Calculated properties

When the (110) APB with an in-plane rigid-body translation in AlSb (No. 216) (after in-plane rigid-body translation from the ideal configuration) is calculated with DFT (r2SCAN), the normal displacement across the fault (positive for expansion) is 0.346 Å. When MoO2Cl2 adsorbed on a full inhibitor layer of acetic acid (bound by AcOH → C2H3O2* + ½ H2; 7.6 per nm²), less one molecule per cell, on clean (0001) facet of Ru (surface cell area 1.57 nm²) is calculated with transition-state theory on r²SCAN+rVV10 (remark: not checked against measurements; the adsorbed precursor is ionized, so this holds only at about one per cell; with estimated vibrations), the activation energy of non-dissociative desorption at 400 °C (Arrhenius) is 0.55 eV, the log10 of the pre-exponential factor for molecular desorption in s⁻¹ at 400 °C is 16.4, the 250 °C rate constant for desorption as the intact molecule, as log10(k/s⁻¹) is 11.1, the 400 °C rate constant for desorption as the intact molecule, as log10(k/s⁻¹) is 12.3 and the 550 °C rate constant for desorption as the intact molecule, as log10(k/s⁻¹) is 13.1. We ran r²SCAN+rVV10 on Pd_Pt in free-standing monolayer 1T-PtSe2 (remark: such values missed their lab check) and found that its ε(0/-1) − Ev is 1.70 eV, its Ec − ε(0/-1) is -0.13 eV and its charge-state transition energy E(0/-1) on the absolute vacuum scale is -4.25 eV. We ran CCSD(T)//ωB97X-D3(BJ) on gaseous Sn(SH)4 (name: tetrakis(sulfanyl)tin) (remark: not checked against measurements) and found that its vertical IE is 9.78 eV, its first adiabatic ionization energy is 9.08 eV, its EA_vert is 0.40 eV, its adiabatic electron affinity is 1.50 eV and its E(neutral) − E(anion) at the anion's equilibrium geometry is 2.69 eV. When randomly distributed Si_Mo substitutional defects in Mo5Si3 (No. 140) (defect-to-lattice-site ratio 6.2:100, corresponding to 10% of the molybdenum positions) is calculated with r²SCAN on PBEsol geometries, the approximate Si share of the projected DOS at the Fermi level is 3 % and the approximate Mo share of the projected DOS at the Fermi level is 97 %. We ran HSE06 on r²SCAN geometries on an O atom (bonded to 2 In and 2 Ga; 3.59 Å from the defect) at interstitial H (charge -1; as a hydroxyl; nearest metals Ga at 2.5 Å, In at 2.6 Å, Zn at 2.8 Å, Zn at 2.9 Å and In at 3.1 Å) in non-crystalline InGaZnO4 (remark: such values missed their lab check; a learned potential made the glass; it may ionize in a larger cell; metals trap two of the electrons, and in HSE06 such forms are almost never as stable as charge +1) and found that its oxygen-17 quadrupolar coupling C_Q is 2.77 MHz. When an O atom (bonded to 2 Ga and 1 Zn; 3.98 Å from the defect) at an O vacancy holding one H (charge +1; as H on metal; the missing O was bonded to 3 Ga; nearest metals Ga at 1.8 Å, Ga at 2.0 Å, Ga at 2.1 Å, Ga at 2.8 Å and Ga at 3.4 Å) in amorphous 1:4:1 indium-gallium-zinc oxide is calculated with LAK on r²SCAN geometries (remark: such values missed their lab check; a learned potential made the glass), the oxygen-17 quadrupolar coupling C_Q is 5.89 MHz. When MoO2(NH)Cl bound to the (001) face of β-Mo2N terminated by both molybdenum and nitrogen is calculated with optB88-vdW//rev-vdW-DF2 (remark: the same calculation in rev-vdW-DF2 missed its lab check; the program warned about an electronic state), the formation energy referenced to solid Mo and gas-phase HCl, NH3, H2O and H2 is -4.93 eV. When the gas-phase silylation reaction YCl3 + Si2H6 → Y(SiH3)Cl2 + SiH3Cl is calculated with PBE0-D3(BJ)//ωB97X-D3(BJ) (remark: not checked against measurements), the enthalpy change from reactants to products at 298 K is 140.9 kJ mol⁻¹. We ran LC-ωPBE-D3(BJ)/SMD//B3LYP-D4 on the aqueous reaction CH3C(O)OOH + SiH3(GeH3) → CH3COOH + SiH3(OGeH3) (undissociated molecules at 1 mol/L in pure water, no explicit solvent) (remark: checked against only a few measurements) and found that its free energy of reaction ΔGr (T = 25 °C) is -424.8 kJ mol⁻¹. We ran optB88-vdW//rev-vdW-DF2 on iodine abstraction from adsorbed Al(CH3CH(CH2)CH3)3I by the aluminum/scandium-terminated (111) face of Al3Sc to leave Al(CH3CH(CH2)CH3)3 and I on the surface (remark: this method puts whole depositions too far uphill; an adsorbate has partly split) and found that its ΔEr (each adsorbed species calculated separately) is -0.33 eV. We ran r²SCAN+rVV10//rev-vdW-DF2 on CH2N(a) → HCN(a) + H(a) on the Si-terminated (10-12) face of TaSi2 (remark: not checked against measurements; the surface itself rearranges) and found that its ΔEr (each adsorbed species calculated separately) is 0.20 eV. We ran detailed balance with unit sticking on optB88-vdW//rev-vdW-DF2 on adsorbed SiH3OC(CH3)(CHC(CH3)(O)) on NiSi(111) with Ni/Si termination (remark: the same calculation in rev-vdW-DF2 missed its lab check on binding energies; a lower, chelated state may have been missed) and found that its log10 of the desorption rate constant in s⁻¹ at 200 °C is -4.3, its log10 of the desorption rate constant in s⁻¹ at 300 °C is -0.3 and its log10 of the desorption rate constant in s⁻¹ at 400 °C is 2.6. When an O atom (in C5H7HfO2; bonded to H and Hf; accepting an H bond from O, donating an H bond to O; one of 2 alike) of the adsorbed product of the step O-Hf(C5H5)(NMe2)(OH)* + H2O → O-Hf(C5H5)(OH)2* + HNMe2 (earlier: HfCp(NMe2)3 binds at O-H and loses NMe2 as HNMe2, then H2O replaces the grafted group's NMe2 with OH, releasing HNMe2) on low-cristobalite SiO2 (101) facet terminated by single silanols at 4.9/nm² (adsorbed at an areal density of 0.61/nm²) is calculated with HSE06 ΔSCF on r²SCAN+rVV10 geometries (remark: its lab check passed, but had no case like this; the product may have lower forms), the O 1s binding energy (referenced to the vacuum level of the adsorbate-free surface, calibrated to one measured line) is 537.34 eV and the O 1s CLS relative to the substrate component is -0.61 eV. When a freestanding 0.76-nm-thick (100)-oriented thin film of Rh (No. 225) (4 atomic layers thick, [011] transport direction, T = 300 K) is calculated with PBEsol + non-self-consistent spin-orbit coupling on rescaled r²SCAN geometries (remark: not checked against measurements; functionals differ widely on its moments), the width-normalised ballistic conductance for a chemical potential shift of -0.2 eV is 19.4 G₀/nm, the width-normalised ballistic conductance for a chemical potential shift of -0.1 eV is 21.5 G₀/nm, the width-normalised ballistic conductance for a chemical potential shift of +0.1 eV is 18.3 G₀/nm and the width-normalised ballistic conductance for a chemical potential shift of +0.2 eV is 15.0 G₀/nm. When an In atom (bonded to 5 O; 3.27 Å from the defect) at interstitial H (charge -1; as H on metal; nearest metals In at 1.8 Å, In at 2.0 Å, Ga at 3.2 Å, In at 3.3 Å and Zn at 3.5 Å) in amorphous In-Ga-Zn oxide (In:Ga:Zn = 10:1:1) is calculated with LAK on r²SCAN geometries (remark: such values missed their lab check, which had only other elements; a learned potential made the glass; usually not the lowest form at this charge), the C_Q(¹¹⁵In) is 189 MHz. When an In atom (bonded to 5 O; to 6 O without the defect; 2.56 Å from the defect) at an O vacancy holding two H (charge +2; as one H on metal and a hydroxyl; the missing O was bonded to 4 In; nearest metals In at 2.1 Å, In at 2.3 Å, In at 2.6 Å, In at 2.6 Å and In at 3.3 Å) in amorphous 4:2:3 indium-gallium-zinc oxide is calculated with LAK on r²SCAN geometries (remark: such values missed their lab check, which had only other elements; a learned potential made the glass), the C_Q(¹¹⁵In) is 224 MHz. When gaseous RhI(CO)2 (name: dicarbonyliodorhodium) is calculated with ωB97M-V//ωB97X-D3(BJ), the Rh 4d weight in the excess-electron MO of the relaxed anion is 44 %, the C 2s weight in the excess-electron MO of the relaxed anion is 16 %, the C 2p weight in the excess-electron MO of the relaxed anion is 15 %, the I 5p weight in the excess-electron MO of the relaxed anion is 12 %, the O 2p weight in the excess-electron MO of the relaxed anion is 6 % and the fraction of the excess-electron orbital not spanned by the occupied free-atom shells at the anion equilibrium geometry is 7 %. We ran rev-vdW-DF2 on the band of the Ge-Si stretch of SiH2 bonded to C and Ge (one mode per cell) at the reacting site after the step SiH3CH3(g) → SiH2CH3* + H* (at the two atoms of one dimer (bare Ge and bare Ge)) on Si(001)-(2×1):H surface (termination intact outside the sites involved) (2.4 nm² surface cell) (remark: the product may have lower forms) and found that its ω_harm is 331 1/cm. When CH3N(CH)CH3(ads) → CH3N(C)CH3(ads) + H(ads) on RhAl(110) with mixed Al/Rh termination is calculated with harmonic transition-state theory on r²SCAN+rVV10//rev-vdW-DF2 (remark: the same calculation in rev-vdW-DF2 missed its lab check on barriers), the log10 k_fwd (s⁻¹) at 200 °C is 9.6, the log10 k_fwd (s⁻¹) at 300 °C is 10.2, the log10 k_fwd (s⁻¹) at 400 °C is 10.6 and the lg(k_rev/s⁻¹) at 300 °C, site-normalised, unit coverages is 4.6. When a self-supporting (001)-cut sheet of tetragonal anatase (I41/amd) TiO2 made up of 2 layers of cations (clean surface) is calculated with r²SCAN on r²SCAN+rVV10 geometries (remark: not checked against measurements; these methods wrongly put other TiO2 phases below rutile), the total energy minus that of the bulk rutile (P42/mnm) phase is 971.1 meV per cation and the bulk energy of the corresponding polymorph with respect to rutile (P42/mnm) is -42.5 meV per cation. We ran r²SCAN + T-matrix and Boltzmann transport on Ir on C's site in 3C-SiC (F-43m) (charge +1, no free-carrier scattering, 1e20 defects/cm³) (remark: this method missed its lab check on dopants that give free carriers; the defect's scattering is probably a little low) and found that its ⟨τph-def⁻¹⟩ at 2 THz (IFC perturbation only) is 0.10 ns⁻¹, its ⟨τph-def⁻¹⟩ at 3 THz (IFC perturbation only) is 0.56 ns⁻¹, its ⟨τph-def⁻¹⟩ at 4 THz (IFC perturbation only) is 2.2 ns⁻¹, its ⟨τph-def⁻¹⟩ at 6 THz (IFC perturbation only) is 100 ns⁻¹, its ⟨τph-def⁻¹⟩ at 8 THz (IFC perturbation only) is 120 ns⁻¹ and its ⟨τph-def⁻¹⟩ at 12 THz (IFC perturbation only) is 92 ns⁻¹. When the reaction B-O + H2O → B-OH + H-O of one molecule with one B-O bond in borosilicate glass with four B to 15 Si (modelled as Si30B8O72) (at one 1.36 Å bond picked as typical, with the attacked B bonded to 3 O, and the leaving O to 1 B and 1 Si at an angle of 125° to the bond) is calculated with transition-state theory on r²SCAN+rVV10 (remark: not checked against measurements; the glass is a bond-switching model; no tunnelling or back reaction), the base-10 logarithm of the ZPE-inclusive rate prefactor in s⁻¹ at 25 °C is 14.5, the log₁₀ k (k in s⁻¹, from the reactant complex, 400 °C) is 5.2, the decadic logarithm of the rate in s⁻¹, normalised per bond, with the dissolved molecules in equilibrium with 1 bar of gas at 400 °C is -0.2, the base-10 logarithm of the ZPE-inclusive rate prefactor in s⁻¹ at 400 °C is 13.5, the log₁₀ k (k in s⁻¹, from the reactant complex, 900 °C) is 8.5 and the decadic logarithm of the rate in s⁻¹, normalised per bond, with the dissolved molecules in equilibrium with 1 bar of gas at 900 °C is 2.0. We ran r²SCAN + Boltzmann transport with electron-phonon scattering on D019 MoRh3 (No. 194) (remark: this method missed its lab check) and found that its ρph along the a axis at 295 K is 19.7 μΩ-cm, its electron-phonon resistivity at 295 K along [001] is 19.4 μΩ-cm, its phonon-limited resistivity 3/Tr(σ) at 295 K is 19.6 μΩ-cm and its EMFP at 295 K (ρλ product / phonon-limited resistivity) is 4.62 nm. When the IrO2Br⁺ + Br + 2e⁻ channel in electron ionization of gaseous IrO2Br2 is calculated with PBE0-D3(BJ)//ωB97X-D3(BJ) (remark: not checked against measurements), the thermochemical threshold at 0 K is 11.17 eV. We ran hybrid DFT (HSE06) on the vacancy–hydrogen complex (Va_Al–H_i) in AlN (charge-state-specific ground-state geometry) (remark: not checked against measurements) and found that its defect level E(-1/-2) − Ev, hydrostatic strain with ΔV/V₀ = -1.5% is 2.326 eV, its defect level E(-1/-2) − Ev, hydrostatic strain with ΔV/V₀ = +1.5% is 2.274 eV, its Fermi level above EV at which the stable charge state changes between -1 and -2, with -2% biaxial strain in the (001) plane is 2.491 eV, its Fermi level above EV at which the stable charge state changes between -1 and -2, with +2% biaxial strain in the (001) plane is 2.058 eV, its ε(-1/-2) − E_VBM for the lowest-energy orientation under [100] uniaxial stress at -1% strain is 2.342 eV and its ε(-1/-2) − E_VBM for the lowest-energy orientation under [100] uniaxial stress at +1% strain is 2.259 eV. We ran B3LYP-D4/C-PCM on the transition state in the aqueous cleavage of the Ge-H bond of Ge(GeH3)2(OH)-H (a cluster model of germanium) by water (3 further explicit waters, in pure water, direct path with no adduct; at this point: Ge-O forms, Ge-H breaks and 3 H transfers) and found that its Ge-H bond distance (bond to the leaving group) is 1.800 Å, its imaginary frequency (absolute value) is 620 1/cm, its germanium–oxygen separation along the forming bond is 1.877 Å and its angle θ between the incipient bond and the bond to the leaving group (LG) is 83 °. We ran scalar-relativistic MP2 on the vanadium–bismuth neutral-atom pair in isolation (lowest electronic state found, head-on collision, vs. center-of-mass energy) (remark: not checked against measurements; lacks spin-orbit coupling, which matters here; less sure, as one determinant describes the pair poorly) and found that its apsis of the collision at 30 eV is 1.461 Å. We ran r²SCAN-D4//PBE0-D3(BJ) on the gas-phase reaction SnMe3(NHiPr) → SnHMe3 + HN=CMe2 (remark: not checked against measurements) and found that its one-step enthalpic barrier at 298 K is 212.6 kJ mol⁻¹. We ran r²SCAN+rVV10//rev-vdW-DF2 on the reaction CH2CH2OH* → CH2CHOH* + H* on Cu(111) (remark: the same calculation in rev-vdW-DF2 missed its lab check) and found that its transition-state energy relative to the adsorbed reactant is 0.87 eV. When the reaction O-H* + GaMe3 → O-GaMe2* + CH4 (first ligand exchange) on germanium (100)-(2×1) surface passivated with one OH and one H per dimer, OH groups in a line on one side of the dimer row (1.28 nm² supercell) is calculated with ωB97M-V//r²SCAN+rVV10 (remark: r2SCAN+rVV10 missed its lab check on barriers), the ΔE‡ (from the adsorbed state) is 1.21 eV, the TS energy vs. separated reactants is 0.12 eV, the activation energy of the reverse reaction starting from the adsorbed products is 1.61 eV and the overall energy barrier including desorption (largest rise from any state to a later one) is 1.21 eV. We ran DFT (r2SCAN) on model 2 of an O vacancy with added 2 F near the a-SiO2/a-InGaZnO4 interface (0.5 Å deep in a-InGaZnO4, measured from interface 1) (remark: one site in one model; includes a wider rearrangement of the stack; a lower structure may be missing; not checked against measurements) and found that its binding energy against dissociation into 2 free F atoms (positive = bound), at EF = EV of amorphous InGaZnO4 is 7.28 eV, its total detachment energy of 2 F to free atoms, Fermi level at midgap of amorphous InGaZnO4 is 8.79 eV and its energy required to remove 2 F as free atoms, with EF at the CBM of amorphous InGaZnO4 is 10.30 eV.